DFT results

At the r2SCAN with semicore states level, an In atom (bonded to 6 O at 2.10 to 2.47 Å) in a-In-Zn-O (cation ratio In:Zn = 5:1) (sample 7, generated by quenching, no defect introduced) (remark: such values missed their lab check, which had only other elements; a learned potential made the glass) shows a quadrupole coupling C_Q of ¹¹⁵In of 168 MHz.